Relaxed structures from a DFT study of Fe on Al's site at the Al core of the 90° Shockley partial in AlAs (F-43m)

They can include metastable forms and reference structures, such as a clean host or a free molecule. Learned potentials proposed many of the starting structures, and made any amorphous part.

The defect in the dipole's cell (Al287As288Fe, charge -1, net moment 4 μB), relaxed in r2SCAN:
576
Lattice="19.6482 -19.728 0.0167 22.0094 19.728 -0.0284 0 0 16.0645" pbc="T T T"
As 20.435 -16.857 0.019
Al 22.733 -16.028 0.018
As 15.68 -13.562 0.019
As 22.632 -13.566 0.01
Al 18.005 -12.738 0.018
As 10.991 -10.271 0.028
As 17.977 -10.272 0.011
Al 20.3 -9.452 0.007
Al 13.325 -9.43 0.005
As 20.338 -6.989 0.005
Al 22.657 -6.162 -0.001
Al 29.516 -6.244 0.014
Al 8.613 -6.126 0.022
Al 15.717 -6.149 0.002
As 29.554 -3.797 0.001
As 36.251 -3.761 0.018
As 8.522 -3.669 0.023
Al 3.816 -2.865 0.016
Al 18.211 -2.868 -0.001
Al 1.109 0.414 0.022
Al 7.941 0.405 0.043
As 35.471 2.824 0.02
As 21.197 2.876 -0.009
Al 23.528 3.712 -0.012
Al 37.789 3.698 0.001
Al 16.681 3.758 -0.003
As 30.656 6.11 0.035
As 16.752 6.201 0.004
As 23.638 6.171 -0.004
Al 19.048 7.007 -0.002
Al 25.969 6.985 0.002
Al 32.994 6.963 0.014
As 12.156 9.423 -0.014
As 19.065 9.459 0.005
As 26.002 9.45 0.001
Al 14.455 10.228 0.023
Al 21.366 10.286 -0.003
Al 28.33 10.277 0.014
As 21.322 12.745 -0.004
As 28.302 12.743 -0.001
Al 16.705 13.519 0.006
Al 23.63 13.568 -0.007
As 23.514 16.026 -0.016
Al 18.865 16.843 -0.009
As 3.448 -0.417 0.075
Al 30.647 3.621 0.085
As 14.423 12.673 0.065
Al 31.846 -3.009 0.173
Al 13.981 0.625 0.252
As 32.241 -0.639 0.537
Al 11.658 0.611 1.366
As 12.261 -3.578 1.861
As 34.755 -0.518 1.939
Al 24.376 0.424 1.927
As 10.973 2.934 1.922
As 16.977 -16.849 2.028
Al 19.288 -16.021 2.028
As 19.175 -13.561 2.022
As 26.069 -13.526 1.991
Al 14.478 -12.767 2.029
Al 21.486 -12.74 2.017
As 14.476 -10.282 2.019
As 21.45 -10.28 2.013
As 28.34 -10.279 1.993
Al 23.756 -9.452 2.01
Al 30.655 -9.52 2.006
Al 9.831 -9.402 2.039
Al 16.812 -9.45 2.021
As 30.646 -7.088 2.007
As 16.855 -6.979 2.023
As 23.782 -6.995 2.007
As 9.843 -6.908 2.027
Al 19.193 -6.16 2.014
Al 26.092 -6.19 2.002
Al 12.193 -6.062 1.956
As 5.034 -3.671 2.033
As 19.33 -3.697 2.017
As 26.183 -3.729 1.996
Al 21.67 -2.86 2
Al 28.489 -2.938 2.001
Al 35.144 -2.92 2.041
Al 14.703 -2.817 1.986
As 28.801 -0.478 1.952
As 22.022 -0.41 1.982
Al 17.547 0.41 2.029
Al 39.33 0.422 1.989
As 4.233 2.869 2.004
As 17.769 2.871 2.005
As 24.698 2.875 1.986
Al 34.212 3.56 2.037
Al 20.071 3.708 2.004
Al 27.068 3.673 1.994
Al 6.496 3.754 1.964
Al 13.24 3.794 1.974
As 27.145 6.145 2.005
As 34.152 6.069 2.014
As 13.298 6.23 2.002
As 20.179 6.167 2.006
Al 8.719 7.009 1.955
Al 15.604 6.993 2.011
Al 22.488 7.001 2.005
Al 29.493 6.955 2.046
As 15.611 9.437 2.026
As 29.517 9.444 2.022
As 22.522 9.463 2.007
Al 17.905 10.264 2.012
Al 24.84 10.29 2.008
As 17.863 12.717 2.014
As 24.811 12.754 2.004
Al 20.153 13.555 2.005
Al 27.133 13.593 2.008
As 20.036 16.01 1.995
Al 22.323 16.849 1.991
As 22.005 19.304 1.993
Al 32.93 -6.266 2.106
Al 7.36 -2.792 2.064
As 15.274 -0.423 2.062
Al 4.651 0.422 2.06
As 31.774 2.759 2.133
As 32.892 -3.831 2.206
As 7.031 -0.343 2.181
Al 31.072 0.375 2.38
As 11.799 -0.39 3.677
Al 11.203 -2.761 3.93
Al 27.684 0.412 3.904
Al 35.873 0.402 3.908
As 20.446 -16.853 4.034
Al 22.747 -16.027 4.032
As 15.687 -13.562 4.032
As 22.633 -13.569 4.025
Al 18.01 -12.738 4.029
Al 24.931 -12.744 4.015
As 10.992 -10.279 4.039
As 17.982 -10.275 4.024
As 24.886 -10.292 4.014
Al 20.303 -9.455 4.021
Al 27.19 -9.496 4.004
Al 13.317 -9.404 4.019
As 27.186 -7.056 4.009
As 20.341 -6.994 4.018
As 13.338 -6.912 3.997
Al 29.502 -6.335 4.012
Al 22.657 -6.163 4.013
Al 15.697 -6.123 4.028
Al 8.685 -6.009 4.038
As 29.496 -3.918 3.991
As 36.286 -3.759 4.041
As 15.802 -3.656 4.037
As 22.781 -3.703 4.008
As 8.716 -3.492 4.043
Al 3.795 -2.874 4.031
Al 18.184 -2.851 4.021
Al 25.099 -2.881 4.001
As 3.453 -0.421 4.023
As 25.384 -0.425 3.98
As 38.23 -0.418 3.997
Al 1.132 0.42 4.011
Al 14.096 0.39 4.038
Al 20.917 0.423 4.021
As 28.215 2.836 4.027
As 14.328 2.862 3.967
As 21.211 2.877 4.008
As 35.479 2.851 4.031
As 7.567 3.012 3.999
Al 16.625 3.689 4.005
Al 23.541 3.71 3.998
Al 37.803 3.703 4.005
Al 9.868 3.784 3.951
As 16.723 6.149 4.016
As 9.861 6.23 3.958
As 23.651 6.175 4.007
Al 12.159 7.017 4.004
Al 19.025 6.977 4.012
Al 25.981 6.999 4.009
Al 32.995 6.955 4.022
As 19.052 9.434 4.015
As 12.152 9.453 4.012
As 26.024 9.473 4.012
Al 14.464 10.223 4.037
Al 21.354 10.272 4.015
Al 28.356 10.318 4.021
As 21.314 12.731 4.012
As 28.362 12.806 4.011
Al 16.72 13.519 4.03
Al 23.62 13.559 4.01
As 23.5 16.016 4.002
Al 18.891 16.853 4.006
As 18.577 -0.409 4.077
Al 30.635 3.607 4.129
As 30.653 6.097 4.076
As 14.445 12.659 4.071
Al 31.715 -3.039 4.218
Al 8.051 0.613 4.274
As 31.211 -0.62 4.741
Al 10.372 0.603 5.383
As 28.9 -0.617 5.761
As 34.862 -0.468 5.937
As 10.983 2.936 5.936
As 16.972 -16.848 6.047
Al 19.287 -16.023 6.045
As 19.172 -13.562 6.04
As 26.066 -13.525 6.038
Al 14.516 -12.723 6.038
Al 21.485 -12.743 6.035
As 14.493 -10.252 6.024
As 21.447 -10.283 6.031
As 28.341 -10.276 6.014
Al 23.753 -9.457 6.02
Al 30.651 -9.5 6.037
Al 9.831 -9.405 6.045
Al 16.827 -9.44 6.03
As 30.645 -7.062 6.042
As 16.867 -6.977 6.023
As 23.776 -7.003 6.022
As 9.842 -6.911 6.042
Al 19.201 -6.16 6.025
Al 26.087 -6.213 6.018
Al 12.19 -6.062 6.025
As 26.164 -3.76 6.013
As 5.01 -3.702 6.031
As 19.335 -3.701 6.02
As 12.25 -3.574 6.025
Al 28.477 -3.034 5.987
Al 21.672 -2.864 6.018
Al 35.14 -2.932 6.034
Al 7.323 -2.81 6.034
As 22.025 -0.416 6.026
Al 24.339 0.441 6
Al 39.368 0.428 5.991
As 4.22 2.874 6.032
As 17.746 2.867 6.018
As 24.679 2.889 6.015
Al 13.269 3.728 5.981
Al 20.061 3.697 6.013
Al 27.035 3.705 6.008
Al 6.491 3.754 6.032
As 13.293 6.18 5.999
As 20.172 6.16 6.02
As 27.134 6.17 6.025
As 34.2 6.16 6.032
Al 8.72 7.006 5.978
Al 15.594 6.976 6.025
Al 22.485 6.99 6.015
As 15.608 9.424 6.042
As 22.518 9.452 6.02
As 29.512 9.461 6.035
Al 17.907 10.245 6.025
Al 24.836 10.276 6.02
As 17.875 12.695 6.026
As 24.801 12.738 6.016
Al 20.16 13.552 6.023
Al 27.121 13.57 6.014
As 20.049 16.012 6.014
Al 22.336 16.854 6.015
As 22.056 19.315 6.01
Al 32.947 -6.287 6.094
Al 14.663 -2.794 6.064
As 6.755 -0.411 6.105
Al 4.482 0.412 6.071
Al 17.378 0.42 6.071
Al 34.294 3.692 6.052
Al 29.48 6.979 6.057
As 32.915 -3.847 6.162
As 14.993 -0.348 6.187
As 31.958 2.826 6.155
Al 32.628 0.442 6.434
As 10.225 -0.407 7.68
Al 10.839 -2.786 7.939
As 25.55 -0.416 7.94
Al 27.935 0.418 7.881
Al 35.971 0.392 7.917
Al 9.885 3.766 7.949
As 22.637 -13.561 8.044
Al 18.009 -12.734 8.049
Al 24.926 -12.7 8.032
As 17.979 -10.269 8.043
As 24.899 -10.25 8.031
Al 27.211 -9.457 8.022
Al 13.325 -9.428 8.037
Al 20.303 -9.45 8.039
As 13.367 -6.954 8.012
As 20.34 -6.987 8.037
As 27.231 -7.003 8.028
Al 22.66 -6.16 8.031
Al 29.542 -6.217 8.044
Al 15.717 -6.148 8.034
As 29.608 -3.75 8.033
As 36.279 -3.792 8.03
As 15.849 -3.691 8.029
As 22.791 -3.696 8.026
Al 18.208 -2.867 8.032
Al 25.115 -2.864 8.012
As 18.577 -0.424 8.027
As 38.281 -0.432 8.004
Al 20.893 0.427 8.014
As 7.63 2.877 8.012
As 21.194 2.879 8.027
As 28.246 2.86 7.992
As 14.407 3.013 8.012
Al 23.525 3.716 8.022
Al 37.806 3.708 8.033
Al 16.689 3.76 8.03
As 9.857 6.209 7.981
As 16.755 6.202 8.035
As 23.636 6.174 8.03
Al 12.163 6.982 8.008
Al 19.05 7.007 8.031
Al 25.967 6.988 8.035
Al 32.993 6.971 8.039
As 12.156 9.421 8.016
As 19.066 9.458 8.038
As 26.001 9.452 8.034
Al 21.367 10.283 8.031
Al 28.329 10.278 8.044
As 21.325 12.741 8.032
As 28.3 12.744 8.03
Al 16.721 13.489 8.03
Al 23.633 13.565 8.029
As 23.519 16.023 8.024
Al 18.888 16.831 8.022
As 20.441 -16.853 8.057
Al 22.738 -16.023 8.053
As 15.683 -13.556 8.051
As 10.99 -10.266 8.059
Al 8.612 -6.126 8.053
As 8.52 -3.669 8.055
Al 3.82 -2.866 8.053
As 3.46 -0.418 8.121
Al 1.13 0.419 8.076
Al 7.935 0.402 8.072
As 35.482 2.831 8.054
Al 30.646 3.629 8.109
As 30.655 6.115 8.063
Al 14.458 10.22 8.052
As 14.43 12.665 8.091
Al 31.928 -3.02 8.231
Al 13.979 0.615 8.285
As 32.486 -0.612 8.733
Al 11.653 0.605 9.391
As 34.767 -0.612 9.807
As 12.259 -3.576 9.894
As 28.83 -0.474 9.94
As 10.971 2.93 9.949
As 26.068 -13.525 10.023
Al 21.487 -12.737 10.05
As 21.452 -10.277 10.044
As 28.338 -10.28 10.026
Al 30.654 -9.527 10.036
Al 23.759 -9.449 10.042
As 30.642 -7.094 10.038
As 23.788 -6.992 10.037
Al 19.193 -6.16 10.046
Al 26.098 -6.186 10.031
Al 12.193 -6.06 9.989
As 19.329 -3.696 10.049
As 26.193 -3.723 10.021
Al 21.668 -2.859 10.03
Al 28.502 -2.935 10.029
Al 14.702 -2.817 10.021
As 22.02 -0.408 10.015
Al 24.373 0.428 9.958
Al 39.324 0.429 10.031
As 4.232 2.869 10.04
As 17.763 2.874 10.043
As 24.696 2.878 10.018
Al 20.066 3.709 10.041
Al 27.065 3.677 10.025
Al 6.492 3.756 9.996
Al 13.237 3.793 9.999
As 27.144 6.148 10.037
As 34.15 6.082 10.041
As 13.297 6.229 10.035
As 20.177 6.168 10.042
Al 8.718 7.007 9.989
Al 15.604 6.989 10.044
Al 22.487 7 10.04
As 22.522 9.462 10.042
Al 17.906 10.259 10.048
Al 24.84 10.288 10.043
As 24.812 12.753 10.04
Al 20.155 13.549 10.041
Al 27.134 13.591 10.042
As 20.037 16.007 10.036
Al 22.325 16.848 10.029
As 21.997 19.304 10.036
As 16.982 -16.844 10.063
Al 19.294 -16.016 10.063
As 19.176 -13.558 10.055
Al 14.479 -12.763 10.06
As 14.476 -10.279 10.051
Al 9.83 -9.4 10.07
Al 16.813 -9.449 10.053
As 16.855 -6.978 10.055
As 9.843 -6.907 10.059
Al 32.934 -6.312 10.142
As 5.036 -3.673 10.069
Al 35.149 -3.044 10.054
Al 7.362 -2.795 10.099
As 15.269 -0.422 10.1
Al 4.658 0.423 10.102
Al 17.542 0.413 10.066
Al 34.201 3.581 10.057
Al 29.49 6.962 10.075
As 15.612 9.433 10.058
As 29.516 9.448 10.052
As 17.864 12.712 10.053
As 7.037 -0.344 10.217
As 31.764 2.782 10.166
As 32.891 -3.879 10.267
Al 31.069 0.405 10.443
As 11.786 -0.387 11.709
Al 27.707 0.405 11.917
Al 24.929 -12.745 12.048
As 24.884 -10.293 12.047
Al 27.188 -9.499 12.038
As 27.182 -7.059 12.04
As 20.341 -6.995 12.048
As 13.338 -6.911 12.029
Al 29.498 -6.344 12.046
Al 22.657 -6.163 12.043
As 29.485 -3.926 12.02
As 22.782 -3.704 12.035
Al 25.1 -2.879 12.026
Al 11.202 -2.761 11.964
As 25.4 -0.423 11.999
As 38.113 -0.424 11.976
Al 35.728 0.407 11.969
As 14.304 2.866 12.005
As 21.21 2.877 12.042
As 35.452 2.856 12.049
As 7.57 3.019 12.03
Al 16.606 3.69 12.044
Al 23.54 3.709 12.032
Al 37.793 3.696 12.034
Al 9.875 3.779 11.98
As 9.862 6.224 11.992
As 23.651 6.174 12.041
Al 12.16 7.01 12.042
Al 19.02 6.977 12.048
Al 25.982 6.997 12.044
As 12.15 9.448 12.043
As 26.025 9.471 12.046
Al 21.353 10.271 12.05
As 21.313 12.731 12.05
As 28.363 12.804 12.045
Al 23.62 13.558 12.045
As 23.499 16.016 12.038
Al 18.87 16.85 12.034
As 20.447 -16.853 12.069
Al 22.747 -16.026 12.067
As 15.677 -13.568 12.063
As 22.631 -13.569 12.058
Al 18.004 -12.743 12.061
As 10.993 -10.276 12.071
As 17.979 -10.279 12.056
Al 20.301 -9.457 12.052
Al 13.317 -9.402 12.052
Al 15.698 -6.123 12.061
Al 8.686 -6.011 12.072
As 36.268 -3.762 12.097
As 15.803 -3.656 12.07
As 8.717 -3.496 12.076
Al 3.795 -2.874 12.066
Al 18.185 -2.851 12.054
As 3.45 -0.422 12.06
As 18.578 -0.409 12.111
Al 1.126 0.42 12.05
Al 14.085 0.395 12.074
Al 20.919 0.423 12.055
As 28.215 2.834 12.054
As 16.718 6.149 12.052
As 30.648 6.112 12.105
Al 32.993 6.958 12.056
As 19.05 9.435 12.053
Al 14.464 10.207 12.074
Al 28.356 10.317 12.055
As 14.444 12.641 12.113
Al 16.714 13.51 12.069
Al 30.625 3.629 12.165
Al 31.701 -3.05 12.263
Al 8.047 0.622 12.304
As 31.177 -0.629 12.733
Al 10.373 0.61 13.424
As 28.888 -0.631 13.79
As 28.337 -10.283 14.046
Al 26.079 -6.218 14.05
As 26.148 -3.766 14.041
Al 28.46 -3.049 14.02
Al 21.676 -2.866 14.048
As 34.785 -0.459 14.013
Al 24.356 0.436 14.029
Al 39.286 0.416 14.004
As 11.012 2.938 13.962
As 24.682 2.885 14.046
Fe 13.277 3.732 14.015
Al 20.057 3.695 14.045
Al 27.039 3.697 14.045
As 13.291 6.166 14.033
Al 8.719 7.001 14.01
Al 22.485 6.989 14.049
As 24.802 12.737 14.049
Al 27.122 13.569 14.047
As 20.031 16.021 14.046
Al 22.321 16.858 14.043
As 22 19.316 14.022
As 16.957 -16.853 14.073
Al 19.277 -16.029 14.074
As 19.165 -13.568 14.072
As 26.065 -13.527 14.07
Al 14.512 -12.727 14.073
Al 21.478 -12.748 14.067
As 14.492 -10.254 14.056
As 21.441 -10.287 14.063
Al 23.748 -9.462 14.053
Al 30.648 -9.509 14.069
Al 9.832 -9.407 14.08
Al 16.826 -9.442 14.063
As 30.634 -7.073 14.076
As 16.868 -6.979 14.055
As 23.769 -7.007 14.053
As 9.843 -6.913 14.076
Al 32.935 -6.295 14.129
Al 19.202 -6.161 14.056
Al 12.191 -6.062 14.058
As 5.012 -3.703 14.064
As 19.338 -3.703 14.05
As 12.252 -3.574 14.057
Al 35.099 -2.919 14.088
Al 7.326 -2.812 14.066
Al 14.665 -2.792 14.097
As 6.764 -0.411 14.138
As 22.037 -0.418 14.054
Al 4.488 0.413 14.101
Al 17.376 0.42 14.103
As 4.223 2.874 14.064
As 17.74 2.867 14.051
Al 34.274 3.687 14.094
Al 6.495 3.754 14.067
As 20.171 6.158 14.053
As 27.136 6.163 14.058
As 34.197 6.156 14.064
Al 15.587 6.974 14.061
Al 29.48 6.98 14.095
As 15.608 9.423 14.081
As 22.518 9.451 14.054
As 29.513 9.461 14.069
Al 17.903 10.252 14.062
Al 24.837 10.275 14.053
As 17.866 12.704 14.07
Al 20.151 13.559 14.055
As 32.887 -3.863 14.201
As 14.991 -0.345 14.219
As 31.936 2.841 14.174
Al 32.514 0.44 14.455
As 10.232 -0.404 15.719
Al 27.953 0.404 15.933
As 13.367 -6.956 16.045
Al 25.114 -2.867 16.047
Al 10.842 -2.786 15.972
As 25.558 -0.421 15.976
As 38.239 -0.426 16.036
Al 20.9 0.424 16.042
As 28.25 2.85 16.028
As 7.641 2.88 16.044
As 14.391 3.03 16.037
Al 9.9 3.767 15.979
As 9.86 6.21 16.012
Al 12.166 6.983 16.037
Al 24.921 -12.707 16.064
As 24.89 -10.26 16.063
Al 27.201 -9.471 16.054
As 27.209 -7.023 16.061
As 15.852 -3.692 16.06
As 22.789 -3.698 16.059
As 18.582 -0.426 16.055
Al 35.897 0.362 16.052
